transition-state theory on ωB97M-V predicts that the gas-phase reaction Mo(thd)3 + NH3 → Mo(NH2)(thd)2 + Hthd (thd: 2,2,6,6-tetramethyl-3,5-heptanedionato) (remark: not checked against measurements; a lower saddle may have been missed; the barrier from the reactants' complex may be much higher) has a log10(k_obs/s⁻¹) under pseudo-first-order conditions, 100 Pa co-reactant, 200 °C of -20.9, a log10(k_obs/s⁻¹) under pseudo-first-order conditions, 100 Pa co-reactant, 300 °C of -17.2 and a log10(k_obs/s⁻¹) under pseudo-first-order conditions, 100 Pa co-reactant, 400 °C of -14.5. transition-state theory on CCSD(T)//ωB97M-V predicts that the gas-phase reaction SrCp2 + NH3 → SrCp(NH2) + CpH (remark: not checked against measurements; the saddle lies below the separated products; the barrier from the reactants' complex may be much higher) has a log10(k_obs/s⁻¹) under pseudo-first-order conditions, 100 Pa co-reactant, 200 °C of -7.9 and a log10(k_obs/s⁻¹) under pseudo-first-order conditions, 100 Pa co-reactant, 300 °C of -5.4.